At the PBEsol+DMFT level, rock-salt chromium nitride (Fm-3m, cubic) (remark: not the ground state) shows a calculated band gap of 0.32 eV. At the HSE06+D3 level, monoclinic W2MoSeS3Te2 (Cm, monoclinic) shows a calculated band gap of 1.33 eV. At the HSE06 hybrid DFT level, the (010) surface of Mg3S2Se (Immm) (13.2 Å film) shows a calculated band gap of 3.00 eV. According to HSE12s, hexagonal NbMnAs (P-62m, hexagonal) (remark: not the ground state) has a calculated band gap of 0.00 eV. According to HSE06 hybrid DFT, the (11-20) facet of hexagonal ZrAuCu (P-6m2, hexagonal) (8.9-Å-thick slab) has a calculated band gap of 0.00 eV. According to vdW-DF2, a nanosheet of orthorhombic Ga2SeS (Imm2, orthorhombic) (2-layer slab) has a calculated band gap of 1.87 eV. At the HSE06 hybrid DFT level, La2AuGe (P4/mmm) shows a calculated band gap of 0.00 eV. At the DFT (PBEsol) level, the (100) facet of orthorhombic KH2NiPO5 (Pmn21, orthorhombic) (11.0-Å-thick slab) shows a calculated band gap of 0.89 eV. According to HISS+SOC, the (110) facet of tetragonal Zr4AgZn (P4/mmm, tetragonal) (4.6-Å-thick slab) has a calculated band gap of 0.00 eV. At the r2SCAN+rVV10 level, the (110) facet of cubic MgNbCo2 (Fm-3m, cubic) (8.4-Å-thick slab) shows a calculated band gap of 0.00 eV. At the DFT-LDA level, the (010) facet of monoclinic potassium hexafluoroarsenate (C2/m, monoclinic) (3.8-Å-thick slab) shows a calculated band gap of 5.90 eV. At the HSE06 hybrid DFT level, monoclinic MgZr2 (C2/m, monoclinic) shows a calculated band gap of 0.00 eV. According to HSE12s, TiPtCoCu (P21/m) has a calculated band gap of 0.00 eV. At the HSE06 hybrid DFT level, the (010) surface of Pt2GeBi (Pbcm) (10.9 Å film) shows a calculated band gap of 0.00 eV. At the DFT-LDA level, the (110) facet of tetragonal AuAgIn (I4mm, tetragonal) (10.1-Å-thick slab) shows a calculated band gap of 0.00 eV. At the HISS level, the (001) facet of orthorhombic ZrNiSi2 (Cmcm, orthorhombic) (5.7-Å-thick slab) shows a calculated band gap of 0.00 eV. At the HSE06 hybrid DFT level, the (11-20) facet of rhombohedral LiReO3 (R3c, rhombohedral) (10.1-Å-thick slab) shows a calculated band gap of 0.00 eV. According to HSE06 hybrid DFT, a film, in (101) orientation, of Sr2Ag2In (thickness t ≈ 9 Å (ordered-cell indices), Na substitution at the outermost Sr sites) has a calculated band gap of 0.00 eV. According to HSE06 hybrid DFT, the (110) surface of Ti2MoSb (P4/mmm) (12.0 Å film) has a calculated band gap of 0.00 eV. At the HSEsol level, the (11-20) facet of hexagonal LiBaP (P63/mmc, hexagonal) (9.0-Å-thick slab) shows a calculated band gap of 1.37 eV. According to r2SCAN+SOC, tetragonal Pt2AgZn2 (P4/mbm, tetragonal) has a calculated band gap of 0.00 eV. According to PBEsol+DMFT, the (010) surface of Mn2Pt6Ni (Fmmm) (11.3 Å film) (remark: not the ground state) has a calculated band gap of 0.00 eV. At the r2SCAN+D3(BJ) level, tetragonal TiBi (P4/nmm, tetragonal) shows a calculated band gap of 0.00 eV. At the HSE12s level, the (110) facet of tetragonal Sc5Co4Sn (P4/mmm, tetragonal) (4.3-Å-thick slab) shows a calculated band gap of 0.00 eV. According to rev-vdW-DF2, the (110) facet of tetragonal MgScZr2 (P4mm, tetragonal) (8.9-Å-thick slab) has a calculated band gap of 0.00 eV. At the HSE06 hybrid DFT level, the (100) facet of monoclinic Nb2S (C2/m, monoclinic) (13.6-Å-thick slab) shows a calculated band gap of 0.00 eV. At the HSE06 hybrid DFT level, tetragonal AuIn8 (I4/mmm, tetragonal) shows a calculated band gap of 0.00 eV. At the DFT-LDA level, a nanosheet of monoclinic MnPSe4 (C2/m, monoclinic) (2-layer slab) shows a calculated band gap of 0.00 eV. According to BEEF-vdW, the (110) facet of tetragonal In2SbSe (P4/mmm, tetragonal) (5.9-Å-thick slab) has a calculated band gap of 0.00 eV. According to HSE06 hybrid DFT, BaPtZn (P63/mmc) has a calculated band gap of 0.00 eV. At the r2SCAN+D3(BJ)+SOC level, the (110) facet of tetragonal Pt3Ag2 (I4/mmm, tetragonal) (7.8-Å-thick slab) shows a calculated band gap of 0.00 eV. According to r2SCAN meta-GGA, Hf4Zr2GaSb2 (Amm2) has a calculated band gap of 0.00 eV.